Mo2TaW2 in R-3m, no. 166 / GGA-PBEsol (remark: without LO-TO splitting) / highest phonon wavenumber at q = 0 (without LO–TO splitting): 236 cm⁻¹
GaIn3S3Se3 in R3, no. 146, point defect V_Ga[0], 40-atom cell, from the pure elements / r²SCAN+D4 / energy of formation: 4.1 eV
C2InSZr4 in P-6m2, no. 187, (11-20) facet, 8.4 Å film / HISS / work function φ: 3.0 eV
LiRhSbSc in F-43m, no. 216, point defect Pd_Rh, 1 in 8 / vdW-DF-cx (remark: doubtful: it includes the strain energy of another functional's geometry) / energy of substitution: 0.9 eV
NbSe2 in P6_3/mmc, no. 194, point defect As_Nb (site 1 of 2), 1 in 12 / rev-vdW-DF2 (remark: doubtful: it includes the strain energy of another functional's geometry) / energy of substitution: 3.2 eV
Al3NiPtRu in P4mm, no. 99, (110) facet, 6.4 Å film / r²SCAN (remark: doubtful) / density of states within about 0.2 eV of the Fermi energy: 0.297 states/eV per atom
Cd2ZnS2Te in Imm2 / sX-LDA / calculated direct band gap: 1.029 eV
Mg2RhZr in P4mm, no. 99, point defect V_Mg[0] (13-fold site), 32-atom cell, from the pure elements / GGA-PBEsol / energy of formation: 1.8 eV
ordered Sn0.5Ge0.4375Si0.0625 in P1, no. 1, point defect Al_Sn (site 3 of 8), 1 in 16 / vdW-DF-cx (remark: doubtful: it includes the strain energy of another functional's geometry) / energy of substitution: -0.1 eV
Hf2Si in I4/mcm, no. 140, (100) facet, 6.5 Å film / r²SCAN / γ_surf: 2.8 J m⁻²
Hf3N8TaZr4 in P3m1, no. 156 / HSE / density of states within about 0.4 eV of the Fermi energy: 0.207 states/eV per atom
CuIn in I4/m, no. 87 / r²SCAN / cell volume per atom: 19 Å³/atom
Ag3FrRb2Sb2 in R-3m, no. 166, point defect V_Fr[0], 32-atom cell, from the pure elements / r²SCAN+D4 (remark: doubtful) / energy of formation: 2.4 eV
Sc4AsTe3 in I4/mmm, I substituting for Te (site 1 of 2), 1 in 12 / PET-MAD-S 1.6 (machine-learned potential) / energy of substitution: 1.0 eV
SrYPt2P2 in P-3m1 / PET-OMAD-S (machine-learned potential) / lowest ω_opt(Γ) (< 0 if imaginary): 67.98 cm⁻¹
PtRh4Ta5 in P4/mmm, no. 123 / BEEF-vdW / calculated E_g: 0.0 eV
Na3InCl6 in R3, neutral Cl interstitial, 30-atom cell / r²SCAN / total spin magnetic moment of the cell: 1 μ_B / largest atomic spin magnetic moment: 0.431 μ_B
Ba2Ga6PdPt in R-3m, no. 166, (11-20) facet, 6.5 Å film / MACE-MPA-0 (machine-learned potential) / γ_surf: 0.6 J m⁻²
Co4Sc5Sn in P4/mmm, no. 123, (110) facet, 8.7 Å film / HSE / calculated E_g: 0.0 eV
AuAg2 in I4/mmm, Pd substituting for Ag, 1 in 18 / r²SCAN+SOC (remark: doubtful) / density of states within about 0.4 eV of the Fermi energy: 0.239 states/eV per atom
Se10Sn3Zr2 in C2/m, no. 12 / rVV10 (remark: doubtful: the gap is so narrow that the bands may be inverted) / hole conductivity effective mass (directional harmonic mean): 0.235 m_e
HfPTi in P31m, no. 157 / v2-sregTM / density of states within about 0.4 eV of the Fermi energy: 0.817 states/eV per atom
Ba2Li2S5Zr in C2/m, no. 12, (010) facet, 4.0 Å film / r²SCAN+rVV10 / ionization potential: 5.5 eV
wolframite-type InO4V in P2/c, no. 13, point defect Ru_In, 1 in 8 / vdW-DF-cx / calculated largest spacing between adjacent energy levels near the Fermi level: 0.795 eV / calculated HOMO-LUMO energy gap ΔE_HL: 0.215 eV